Simulation summary

| Compound | Symmetry | Functional | Volume per atom [Å3/atom] |
|---|---|---|---|
| monoclinic PbYTaO$_6$ | P2$_1$/c | r2SCAN meta-GGA | 12.9 |